Calculations on TiMo4 (space group R-3m) with r2SCAN meta-GGA yield a resistivity ρ<sub>a</sub> at T = 300 K of 6.7 micro-ohm cm and a ρ<sub>c</sub>(300 K) of 10 micro-ohm cm.